Calculated properties

crystal	space group	case	method	remark	magnetic moment [μB per atom]	measured
CuO₈Zn₇	#123	-1% equibiaxial strain in (110)	r²SCAN	-	0.1	-
hexagonal Mn5Ge3	P63/mcm	+2.4% biaxial strain in the (0001) plane	GGA-PBEsol	-	1.6	unstrained Mn5Ge3 (hexagonal Mn5Si3 (D8_8) type, P63/mcm): saturation moment per atom = 1.56 μB (earlier measurement)
CeZnPb	P63/mmc	-	HSE	-	0.4	-
FeIr7	Fm-3m	-	vdW-DF-cx	-	0.0	-
Al₃Co₃Ni₂Ti₂	#99	ε_[100] = +1.5%, uniaxial	GGA-PBEsol	-	0.0	-
CoIn₂Sc₃	#123	external pressure of 5 GPa	TASK	-	0.0	-
HfO₈Ta₂Ti	#10	-	HSE	-	0.2	-
BaCu3O4	Cmmm	+2.25% uniaxial strain along [001], other dimensions held	GGA-PBEsol	doubtful	0.1	-
HfSe₃TeV	#6	AFM, alternating (001) planes	DFT-LDA	-	0.1	-
PbPtU	#189	-	LDA (VWN)	-	0.9	-
Cu₂P₂U	#164	+2.25% equibiaxial strain in (101̄0)	r²SCAN	-	0.4	-
Co₄IrTi	#216	-	WC	-	1.0	-
GeNi₆Zn	#187	-	r²SCAN	-	0.2	-
CoCu₃Ni₄	#65	-	HSE	doubtful: it relaxed to a cell whose proportions differ from the given one's by over 8%	0.7	-
GdPd2Si2	I4/mmm	-4.5% uniaxial strain along [001]	PBEsol+U	-	1.4	-
CrCuIn₂S₄	#38	-	r²SCAN	-	0.6	-